DFT results

- gaseous TiF4(PMe3): PBE0-D3(BJ) total dipole moment 6.19 D, HOMO eigenvalue -7.66 eV, calculated energy difference between the LUMO and the HOMO 5.55 eV, zero-point vibrational correction 324.3 kJ/mol, S⦵(298 K) 478 J/(mol K), harmonic ν̃ of the most intense IR band 715 cm⁻¹
- gaseous RhMe(CO)3, name: tricarbonyl(methyl)rhodium: ωB97M-V without VV10//ωB97X-D3(BJ) total dipole moment 0.52 D
- gaseous In(allyl)2, name: bis(allyl)indium: ωB97M-V without VV10//ωB97X-D3(BJ) total dipole moment 0.60 D
- gaseous Ti(OiPr)4, name: tetraisopropoxotitanium (TTIP): ωB97M-V without VV10//ωB97X-D3(BJ) total dipole moment 1.88 D
- an isolated pair of neutral Mg and Te atoms, lowest electronic state found, positive if the Te end is positive: scalar-relativistic r²SCAN dipole moment at a separation of 1.2 Å -1.68 D, dipole moment at a separation of 1.3 Å -2.10 D, dipole moment at a separation of 1.4 Å -2.63 D, dipole moment at a separation of 1.5 Å -3.23 D, dipole moment at a separation of 1.6 Å -3.86 D, dipole moment at a separation of 1.8 Å -4.99 D
- gaseous SiF(OH), name: fluoro(hydroxo)silicon: ωB97M-V without VV10//ωB97X-D3(BJ) total dipole moment 0.75 D
- neutral Ar atom interacting with a neutral Mn atom in vacuum, for the lowest state found, signed by the polarity of the manganese end: scalar-relativistic r²SCAN dipole moment at a separation of 3 Å -1.35 D, dipole moment at a separation of 3.25 Å -0.89 D, dipole moment at a separation of 3.5 Å -0.55 D
- gaseous WF5(SMe), name: pentafluoro(methanethiolato)tungsten: ωB97M-V without VV10//ωB97X-D3(BJ) total dipole moment 3.48 D
- gaseous Ru(O2CH)2, name: bis(formato)ruthenium: ωB97M-V without VV10//ωB97X-D3(BJ) total dipole moment 0.00 D
- gaseous RuH(PhEt)(SiH3), PhEt: ethylbenzene: ωB97X-D3(BJ) permanent dipole moment 4.73 D
- gaseous HfC10ClH30N3Si2, the monomer of Hf2(hmds)2(NMe2)4Cl2, from the crystal with space group C2/c, 2 formula units per primitive cell: rev-vdW-DF2 total dipole moment 2.52 D
- gaseous [GaI]2: PBE0-D3(BJ) total dipole moment 0.15 D, HOMO eigenvalue -6.43 eV, calculated energy difference between the LUMO and the HOMO 4.47 eV, zero-point vibrational correction 3.5 kJ/mol, S⦵(298 K) 397 J/(mol K), harmonic ν̃ of the most intense IR band 143 cm⁻¹
- gaseous ZrO, name: zirconium monoxide: ωB97M-V without VV10//ωB97X-D3(BJ) (remark: a ground state's spin is unsure; spin-contaminated) total dipole moment 3.17 D
- neutral F atom interacting with a neutral Hf atom in vacuum, for the lowest state found, signed by the polarity of the hafnium end: scalar-relativistic r²SCAN dipole moment at a separation of 0.2 Å -1.06 D, dipole moment at a separation of 0.25 Å -1.68 D, dipole moment at a separation of 0.3 Å -2.34 D, dipole moment at a separation of 0.35 Å -0.33 D, dipole moment at a separation of 0.4 Å 0.19 D, dipole moment at a separation of 0.45 Å 1.34 D
- gaseous ReCp(CO)2(PMe3): PBE0-D3(BJ) total dipole moment 4.96 D, HOMO eigenvalue -5.85 eV, calculated energy difference between the LUMO and the HOMO 5.43 eV, zero-point vibrational correction 570.6 kJ/mol, S⦵(298 K) 533 J/(mol K), harmonic ν̃ of the most intense IR band 1981 cm⁻¹
- gaseous CoI: PBE0-D3(BJ) (remark: spin-orbit coupling is treated only roughly) total dipole moment 4.54 D, HOMO eigenvalue -6.22 eV, calculated energy difference between the LUMO and the HOMO 3.23 eV, zero-point vibrational correction 1.6 kJ/mol, S⦵(298 K) 262 J/(mol K), harmonic ν̃ of the most intense IR band 263 cm⁻¹